Simulation summary

DFT (PBEsol) gives O4SnZr(1 0 0) (space group I-4m2, No. 119) (t_film = 5.9 Å) an EA of 3.94 eV.
DFT (r2SCAN) predicts that As2In3Sb(1 1 0) (space group Cmc21, No. 36) (t_film = 13.0 Å) has an EA of 4.07 eV.